Simulation summary

a-InGaZnO<sub>4</sub> (cooling rate 270 K/ps), Zn atom (bonded to 4 O at 1.96 to 2.01 Å), melt-quench model no. 6, without defects; r²SCAN with semicore states (remark: such values missed their lab check; a learned potential made the glass); zinc-67 quadrupolar coupling C_Q 25.8 MHz